Ni-for-Al substitution at the Σ5 (310)[001] STGB of θ-CuAl2, one solute per 0.91 nm² of boundary area by RPBE (remark: not checked against measurements) → E_seg at the most stable segregation site, relative to a substitutional site in bulk CuAl2 (negative if bound) -0.91 eV
Si substituted for Cu at the metastable coincidence heterointerface between Al-terminated (001)-oriented θ-CuAl2 and N-terminated (0001)-oriented WC-prototype TaN, 1 solute per 1.08 nm², 3:15 surface unit cell match, twist angle 15°, TaN strain 0.1% and -3.7% by RPBE (remark: not checked against measurements; an idealized interface, with no sites tried inside the TaN; the clean interface may be only metastable; a lower structure may exist) → E_seg at the most stable segregation site, relative to a substitutional site in bulk CuAl2 (negative if bound) -0.36 eV